When Ti4GeN2S (P-6m2) is calculated with r2SCAN meta-GGA, the volume-normalised absorption cross-section of a small spherical particle in water over 400–700 nm is 19 μm²/μm³ and the volume-normalised absorption cross-section of a small spherical particle in water over 700–1350 nm is 5.2 μm²/μm³. We ran r²SCAN+rVV10 on CePb2Rb3Se6 (C2/m) and found that its number of electrons in occupied 4p states per Rb atom is 6.0, its centre of gravity of the occupied Rb 4p states with respect to the Fermi energy is -10.65 eV, its number of electrons in occupied 6s states per Pb atom is 1.9, its centre of gravity of the occupied Pb 6s states with respect to the Fermi energy is -6.86 eV, its number of electrons in occupied 6p states per Pb atom is 1.6 and its number of electrons in occupied 5d states per Ce atom is 2.1. We ran r2SCAN meta-GGA on TaTiCAs (P-3m1) and found that its d_NN(Ti–C) is 2.19 angstrom, its d_NN(Ta–C) is 2.21 angstrom and its d_NN(Ti–As) is 2.61 angstrom. When PtSc2Y (Cmcm) is calculated with r2SCAN meta-GGA, the enthalpy of formation is -0.75 eV atom⁻¹. We ran r²SCAN+rVV10 on Si3H (R-3m) and found that its number of electrons in occupied 3p states per Si atom is 2.8, its VBM-referenced center of mass of the occupied Si 3p partial DOS is -3.66 eV, its number of electrons in occupied 1s states per H atom is 1.1 and its VBM-referenced center of mass of the occupied H 1s partial DOS is -5.17 eV. When Mg4FrSb3 (P4/mmm) is calculated with r²SCAN+rVV10, the electron effective mass m* is 0.34 m_e. When TaAlBaO5 (C2/c) is calculated with r2SCAN meta-GGA (remark: elastically unstable), the C46 is 24.3 GPa. We ran r²SCAN+rVV10 shifted to the HSE06 gap on C12H8CdN10S2 (Aea2) and found that its refractive index extrapolated to infinite wavelength is 1.82, its high-frequency relative permittivity is 3.33, its n at 589 nm is 1.88, its double refraction at long wavelengths is 0.223, its refractive-index anisotropy at 589 nm is 0.247 and its V_d is 22. When K3FeS3 (P21/c) is calculated with r²SCAN+rVV10, the average volume per atom is 26.7 A^3/atom. When MgLaGeSi (I4_1/amd) is calculated with r2SCAN meta-GGA, the electric field gradient V_zz at Si is 2.57 ×10²¹ V/m² and the asymmetry parameter of the electric field gradient at Si is 0.78. When CoBa3Sb2O9 (P-3m1) is calculated with r²SCAN+U, the E_hull is 0.0 meV atom⁻¹, the mass per unit volume is 6.93 g/cm3 and the formation energy with SOC is -2.351 eV atom⁻¹. When PuAcN2Br (P2_1/m) is calculated with HSE06 hybrid DFT, the computed band gap is 1.89 eV. When Sn4Mg4Ba3 (Immm) is calculated with r2SCAN meta-GGA, the CIELAB lightness L* is 80, the CIELAB a* (+ red, − green) is -2, the b* value is -3 and the chroma in the CIE L*a*b* colour space is 4. When the 99Ru nuclear gamma resonance (NGR) spectrum of ZnRu2Si (Cmcm) is calculated with r2SCAN meta-GGA, the Ru Mössbauer shift δ (w.r.t. Ru metal) is -0.40 mm/s, the Ru quadrupole interaction eQV_zz is 0.13 mm/s, the electric field gradient V_zz at Ru is 1.65 ×10²¹ V/m² and the asymmetry parameter of the electric field gradient at Ru is 0.83. We ran r²SCAN+rVV10 on PuYCs2S4 (P2/m) and found that its magnetization is 0.25 T. We ran r2SCAN meta-GGA on Ga6RuNi5 (Cmmm) and found that its interband contribution to ε_2 at 3 eV is 9.4 and its interband contribution to ε_2 at 5 eV is 12. When PtNbTa (Fmm2) is calculated with r2SCAN meta-GGA, the average volume per atom is 16.9 A^3/atom. When Cs6Ag2Br3Cl (C2/m) is calculated with r²SCAN+rVV10, the energy spacing of the two uppermost valence bands is 0.01 eV. We ran r2SCAN meta-GGA on SnPtNb14 (Cmmm) and found that its density of electronic states at ε_F is 0.90 per eV per atom. When BiSeBr (P6_3mc) is calculated with r²SCAN+rVV10 shifted to the HSE06 gap, the computed blueshift of the absorption onset from the bandgap is 0.10 eV, the direct absorption edge (α = 10 μm⁻¹) is 2.73 eV, the direct absorption coefficient at 589 nm is 1.8 per μm and the theoretical maximum power conversion efficiency of a 0.5 μm thick solar cell from direct absorption is 21.6 %. When CoCaSi3 (I4mm) is calculated with r2SCAN meta-GGA, the mean Bader effective charge Q_B of Ca is 1.35 e, the mean Bader effective charge Q_B of Co is -1.03 e and the mean Bader effective charge Q_B of Si is -0.11 e. We ran r²SCAN+rVV10 on Y2HoRb3Te6 (C2/m) and found that its enthalpy of formation is -1.65 eV atom⁻¹. We ran HSE06 hybrid DFT on TlLiCs2Cl6 (Fm-3m) and found that its computed band gap is 2.89 eV. We ran r2SCAN meta-GGA on LaKSiO4 (Pnma) and found that its La quadrupolar coupling magnitude is 79.9 MHz, its highest NQR transition frequency for La is 16.0 MHz, its electric field gradient V_zz at Si is 0.27 ×10²¹ V/m² and its asymmetry parameter of the electric field gradient at Si is 0.52. We ran HSE06 hybrid DFT on TaKSiO5 (C2/c) and found that its computed band gap is 5.12 eV. When Co4MgCu3O12 (Im-3) is calculated with r²SCAN+U, the Co local moment is 0.03 μ_B. We ran r2SCAN meta-GGA on Pd7Ag (Fm-3m) and found that its density of electronic states at ε_F is 1.14 per eV per atom. We ran r2SCAN meta-GGA on ScHfNi (Pnma) and found that its C44 is 57.3 GPa, its C55 is 28.4 GPa and its C66 is 56.9 GPa. We ran r²SCAN+U on SrMo3O6(PO4)2 (P21/m) and found that its hole effective mass along the b axis is 2.1 m_e. When HfAg2Rb2Te4 (C222) is calculated with r²SCAN+rVV10, the B_0 is 23 GPa. When Na2AgAsS4 (I-4) is calculated with r²SCAN+rVV10, the enthalpy of formation is -0.64 eV atom⁻¹. We ran r²SCAN+rVV10 on CuAu-ordered InCuSe2 and found that its R(450 nm) is 26 %, its R(550 nm) is 27 %, its R(633 nm) is 29 % and its R(650 nm) is 30 %.